DFT results

tetragonal La₂AgGa₂ [P4/mbm, no. 127] was studied in PET-OMAD-S (machine-learned potential), where its formation energy per atom equals -0.6 eV/atom.
Within DFT-PBEsol, monoclinic Fe₄Pd₃Ni [C2/m, no. 12] is found to have an electronic density of states near the Fermi level (within about 0.2 eV) of 0.851 states/eV per atom, a near-EF spin polarization of -64.08 %, a G_VRH of 62.32 GPa, a Young's modulus (Voigt–Reuss–Hill average) of 169.2 GPa, a maximum spin magnetic moment on a single atom of 2.923 μ_B and a ν_VRH of 0.357.
Within DFT-r2SCAN, the Bi_Ta defect (7-fold site) in orthorhombic Ta₃B₄ [Immm, no. 71] (1 of 15 replaced) is found to have a substitution energy of 8.0 eV.
Within MACE-MPA-0+D3(BJ) (machine-learned potential), the V_O× defect (site 4 of 4) in monoclinic KLa₂TaO₆ [C2/m, no. 12] (relative to the pure elements, supercell of 40 atoms) is found to have a defect formation enthalpy ΔHf of 6.6 eV.
Within DFT-HSE06, the (110) surface plane of chalcopyrite Ga₀.₅Al₀.₅As (18.0 Å thick film) is found to have a mean nearest-neighbor separation of 2.447 angstrom, a film thickness measured between the outermost atomic centers of 16.52 angstrom and a shortest interatomic contact of 2.420 angstrom.
The V_Al× defect (site 2 of 5) in monoclinic Pt₃Cu₂Al₁₀ [C2/m, no. 12] (relative to the pure elements, supercell of 45 atoms) was studied in BLYP (remark: doubtful: it includes the strain energy of another functional's geometry), where its defect formation enthalpy ΔHf equals 1.5 eV.
Within r²SCAN+D3(BJ)+SOC, a sheet of Pt2S3Se [Cm] (1 layer) is found to have a formation energy per atom of -0.4 eV/atom.
Within DFT-r2SCAN, a neutral Se-on-S antisite (site 3 of 3) in GaAsS3Se [P1] (36-atom cell) is found to have a calculated largest Eg near the Fermi energy of 1.669 eV and a calculated energy separation between the highest filled and lowest empty states of 1.669 eV.
Within DFT-PBEsol, Li substituting for Pd in SrPdAg4 [P-6m2] (1 in 6) is found to have an electronic density of states near the Fermi level (within about 0.4 eV) of 0.330 states/eV per atom.
The (110) surface plane of cubic Cs₂TlRuF₆ [Fm3̄m, no. 225] (9.8 Å thick film) was studied in DFT-HSE06, where its calculated band gap equals 2.0 eV.
Within r²SCAN+SOC, In substituting for Ge in Ti4C3Ge [P63/mmc] (25% In) is found to have an electronic density of states near the Fermi level (within about 0.4 eV) of 0.274 states/eV per atom.
In substituting for Zr (6-fold site) in hexagonal ZrO [P-62m] (1 in 18) was studied in SevenNet-0 (machine-learned potential), where its substitution energy equals 1.9 eV.
Within DFT-PBEsol, the (100) surface of PdCu8 [I4/mmm] (15.3 Å film) is found to have a vacuum work function of 4.5 eV.
Within DFT-PBEsol, the (001) surface plane of orthorhombic Ba₅Sb₄ [Cmce, no. 64] (13.5 Å thick film) is found to have a calculated direct band gap of 0.729 eV.
The As_Se defect in tetragonal ordered SrSe₀.₈Te₀.₂ [I4/m, no. 87] (1 of 16 replaced) was studied in DD-r²SCANH, where its calculated energy separation between the highest filled and lowest empty states equals 1.755 eV, its net spin magnetization integrated over the cell equals 1 μ_B and its maximum spin magnetic moment on a single atom equals 0.621 μ_B.
Within DFT-PBEsol, tetragonal BeZnSiGeAs₄ [I4̄, no. 82] is found to have a vt (polycrystal) of 3.156 km s⁻¹ and a Debye characteristic temperature from elastic data of 380.4 K.
A neutral Mo vacancy in NbMoNi2Al4 [P-4m2] (32-atom cell, from the pure elements) was studied in OFR2 (remark: doubtful: it includes the strain energy of another functional's geometry), where its defect formation enthalpy ΔHf equals 0.7 eV.
The In_Pd defect in tetragonal TaPd [P4/nmm, no. 129] (1 of 16 replaced) was studied in rev-vdW-DF2, where its electronic density of states near the Fermi level (within about 0.4 eV) equals 0.714 states/eV per atom.
The (001) surface plane of orthorhombic BaCdS₂ [Pnma, no. 62] (20.7 Å thick film) was studied in HISS, where its ionization energy equals 6.8 eV.
rhombohedral TlBO₃ [R3̄c, no. 167] was studied in MACE-MPA-0 (machine-learned potential), where its elastic tensor component C44 equals 35.48 GPa, its maximum zone-centre phonon frequency ω_max of the modelled cell equals 1061 cm-1, its ν_VRH equals 0.332, its polycrystalline longitudinal sound velocity equals 4.700 km s⁻¹, its vt (polycrystal) equals 2.355 km s⁻¹ and its Debye characteristic temperature from elastic data equals 342.9 K.
La substituting for Ba (14-fold site) in Ba3Ga2Al3 [P63/mmc] (1 in 12) was studied in DFT-PBEsol, where its electronic density of states near the Fermi level (within about 0.4 eV) equals 0.469 states/eV per atom.
Within PET-MAD-S 1.6 (machine-learned potential), Ca substituting for Mo in A15 Mo3Si [Pm-3n] (1 in 24) is found to have a substitution energy of 2.6 eV.
Within r²SCAN+SOC, tetragonal Ca₄AgAu₃Pb₈ [I4̄2m, no. 121] (remark: doubtful: it includes the strain energy of another functional's geometry) is found to have a mixing enthalpy with respect to P4/nmm CaAgPb₂ and P4/nmm CaAuPb₂ of -2.282 meV atom⁻¹.
monoclinic Mg₅VO₆ [C2/m, no. 12] was studied in MACE-MPA-0 (machine-learned potential) (remark: without LO-TO splitting), where its highest-frequency Γ mode without LO–TO splitting equals 494 cm-1.
Within r²SCAN-L, tetragonal VCr₂Mn [I4/mmm, no. 139] (remark: doubtful: it includes the strain energy of another functional's geometry) is found to have a formation energy per atom of -0.1 eV/atom.
The (101) surface plane of tetragonal ordered TiIn₀.₈Al₀.₂ [P4/mmm, no. 123] (11.6 Å thick film) was studied in MS1, where its electronic density of states near the Fermi level (within about 0.2 eV) equals 0.821 states/eV per atom.
Within DFT-HSE06, the Mn_Ru defect in rhombohedral NaCa₃RuO₆ [R3̄c, no. 167] (1 of 4 replaced) (remark: not the ground state) is found to have a calculated largest Eg near the Fermi energy of 1.225 eV, a calculated energy separation between the highest filled and lowest empty states of 0.247 eV, a net spin magnetization integrated over the cell of 11 μ_B and a maximum spin magnetic moment on a single atom of 2.960 μ_B.
The (001) surface plane of monoclinic Pt₅P₂ [C2/c, no. 15] (7.3 Å thick film) was studied in r²SCAN+SOC, where its vacuum work function equals 5.2 eV.
Within DFT-r2SCAN, the H_O defect in tetragonal beryllium oxide [P4₂/mnm, no. 136] (1 of 32 replaced) is found to have a unit-cell edge length a of 4.627 angstrom, a c of 2.674 angstrom, a mean dopant–neighbour distance over the 4 closest atoms of 1.727 angstrom and a volume change per atom of 0.619 %.
Within DFT-HSE06, the (11-20) surface of HfTiNbN3 [P3m1] (6.2 Å film) is found to have a calculated band gap of 0.0 eV.
The Si_P defect in biphosphammite (H₆PNO₄) (1 of 4 replaced) was studied in DFT-PBEsol, where its net spin magnetization integrated over the cell equals 1 μ_B.
The V_Si× defect (site 3 of 5) in rhombohedral Ge₄Si₇C [R3, no. 146] (relative to the pure elements, supercell of 24 atoms) was studied in DFT (LDA) (remark: doubtful: it includes the strain energy of another functional's geometry), where its defect formation enthalpy ΔHf equals 2.4 eV.